Within PET-OMAD-S (machine-learned potential), 4H-SiC in P63mc (started as P63mc (form 2)) is found to have an energy relative to the R3m phase of -0.38 meV/atom.
zinc-blende InN was studied in MACE-MPA-0 (machine-learned potential), where its energy relative to the R3m phase equals 8.98 meV/atom.